Simulation summary

Within rVV10, NiSi$_2$ in P4/mmm is found to have a frequency of the lowest Γ-point optical mode (negative values denote imaginary frequencies) of 177.0 cm-1. Within PBEsol, Sc4In2N in I4/mmm is found to have a frequency of the lowest Γ-point optical mode (negative values denote imaginary frequencies) of 90.29 cm-1. AlFe$_2$Ge in P4/mmm was studied in PET-OMat-S (machine-learned potential), where its frequency of the lowest Γ-point optical mode (negative values denote imaginary frequencies) equals 144.4 cm-1. Within PBEsol, Co2Si in Fm-3m (-1% biaxial strain in the (001) plane) is found to have a frequency of the lowest Γ-point optical mode (negative values denote imaginary frequencies) of 240.4 cm-1.